r2SCAN predicts that MnCoGa (P-3m1) has a bulk modulus of 129 GPa.
As measured, Ga2Te4Zn (I-4) has a band gap of 1.35 eV (defect chalcopyrite, 298 K, structure uncertain). G0W0 with spin-orbit coupling gives defect chalcopyrite Ga2Te4Zn (#82) a computed band gap of 1.8 eV.
HSE06 gives tetragonal CoCu2O2S2Sr2 (#139) a computed band gap of 2.6 eV.
PBEsol gives orthorhombic ThNi5P2 (thorium nickel phosphide) (#71) a density of 9.31 g/cm³, an energy above competing phases of 9 meV/atom and a states at Fermi level of 0.81 per eV per atom.
r2SCAN+rVV10 predicts that the (100) surface of KCdGeAs2 (P-1) has an ionization potential of 2.7 eV.
r2SCAN+rVV10 predicts that Ag2HgTeBr2 (Cmc21) has a net moment of 0.0 μB per atom.
ab initio molecular dynamics (r2SCAN, at a learned potential's melting point) gives tetragonal SrAu3Ge (strontium gold germanide) (#129) a volume of the crystal at the calculated melting point, by ab initio dynamics of 23.62 Å³ per atom.
AMSET (on r2SCAN's bands) gives orthorhombic Mg3WN4 (magnesium tungsten nitride) (#31) a mobility of electrons in the cell of 5.5 cm²/(V s) and a mobility of holes in the cell of 9.1 cm²/(V s).